Calculated properties

r2SCAN+rVV10 gives HF-treated amorphous HfO2 with 0.8 HF/nm² adsorbed on a surface that started with 6.7 OH/nm² (lateral cell area of 1.20 nm²) (remark: a rebuilt layer, which a real surface needn't reach; one patch of a glass that a learned potential made) a mean Bader charge of added F bonded to 1 Hf of -0.77 e and an average F–Hf distance for added F with 1 bonded Hf neighbours of 1.981 Å. r2SCAN+rVV10 predicts that initially bare Si0.5Ge0.5(100), with buckled dimers (p(2×2)), after adsorbing 4.9 HF per nm² (lateral cell area of 1.23 nm²) (remark: a rebuilt layer, which a real surface needn't reach; one random arrangement of the alloy) has a mean Bader charge of added F bonded to 1 Si of -0.87 e and an average F–Si distance for added F with 1 bonded Si neighbours of 1.592 Å. r2SCAN+rVV10 predicts that silicon (111), monolayer hydrogen-terminated (one H per top Si atom), after 0.9 H per nm² are replaced by fluorine (lateral cell area of 1.15 nm²) has a mean Bader charge of added F bonded to 1 Si of -0.88 e and an average F–Si distance for added F with 1 bonded Si neighbours of 1.617 Å. r2SCAN+rVV10 predicts that initially bare wurtzite ZnO(10-10), after adsorbing 1.5 HCl per nm² (1.34 nm² cell) has a mean Bader charge of added H bonded to 1 O of 0.61 e and an average H–O distance for added H with 1 bonded O neighbours of 0.984 Å. r2SCAN+rVV10 gives F-substituted AlN(0001) (9.0 NH2 replaced per nm², top Al initially 75% NH2-capped and 25% NH3-capped) (lateral cell area of 1.00 nm²) (remark: the polar slab has an unscreened field) a mean Bader charge of added F bonded to 1 Al of -0.89 e and an average F–Al distance for added F with 1 bonded Al neighbours of 1.679 Å. r2SCAN+rVV10 predicts that a rearranged configuration of a-SiO2 with free surface OH after HCl adsorption at 4.1 molecules/nm² (lateral cell area of 1.45 nm²) (remark: a rebuilt layer, which a real surface needn't reach; one patch of a glass that a learned potential made) has a mean Bader charge of added Cl bonded to 1 Si of -0.78 e and an average Cl–Si distance for added Cl with 1 bonded Si neighbours of 2.030 Å. r2SCAN+rVV10 gives TiO2(110) (rutile, initially clean) following 1:2 O-to-Cl exchange of 7.8 O/nm² (lateral cell area of 1.15 nm²) (remark: a rebuilt layer, which a real surface needn't reach; sensitive to the slab's thickness) a mean Bader charge of added Cl bonded to 1 Ti of -0.48 e and an average Cl–Ti distance for added Cl with 1 bonded Ti neighbours of 2.200 Å. r2SCAN+rVV10 predicts that a rearranged form of amorphous Al2O3 with OH, after adsorbing 1.8 HF per nm² (1.11 nm² cell) (remark: a rebuilt layer, which a real surface needn't reach; one patch of a glass that a learned potential made) has a mean Bader charge of added F bonded to 1 Al of -0.89 e and an average F–Al distance for added F with 1 bonded Al neighbours of 1.675 Å. r2SCAN+rVV10 predicts that I/Cu(100) with 11.8 I atoms nm⁻² adsorbed on the originally clean surface (lateral cell area of 1.01 nm²) (remark: a rebuilt layer, which a real surface needn't reach) has a mean Bader charge of added I bonded to 4 Cu of -0.24 e and an average I–Cu distance for added I with 4 bonded Cu neighbours of 2.684 Å.